Calculated properties

| formula | symmetry | case | functional | typical nearest-neighbor distance d(Pt–Pt) [angstrom] | typical interatomic distance from platinum to the closest copper atom [angstrom] | typical interatomic distance from platinum to the closest aluminum atom [angstrom] | typical nearest-neighbor distance d(Cu–Cu) [angstrom] | typical interatomic distance from copper to the closest aluminum atom [angstrom] | typical nearest-neighbor distance d(Al–Al) [angstrom] |
|---|---|---|---|---|---|---|---|---|---|
| CuAl2 | I4/mcm | randomly placed Pt atoms on Cu sites, 11.9 per 100 lattice sites, or 36% of the Cu sites | DFT-PBEsol | 3.75 | 2.49 | 2.57 | 2.39 | 2.54 | 2.70 |